Computed values

amorphous SiOₓ with x = 1.75 (modelled as Si40O70), reaction Si-Si + HCl → Si-Cl + H-Si of one molecule with one Si-Si bond, at one 2.38 Å bond picked as typical, with the attacked Si bonded to 3 O and 1 Si, and the leaving Si to 3 O and 1 Si at angles of 107°, 108° and 118° to the bond, with the molecule beside it, before it reacts; r2SCAN+rVV10 (remark: the glass is a bond-switching model); Bader charge of the attacked Si 2.46 e; Bader charge of the leaving Si 2.53 e; Bader charge of the molecule's Cl -0.33 e; Bader charge of the transferred H 0.33 e